formula	symmetry	theory	resistivity times mean free path along worst axis [×10⁻¹⁶ Ω m²]
Ca3Cu7Ga2	R-3m	DFT (r2SCAN)	18.8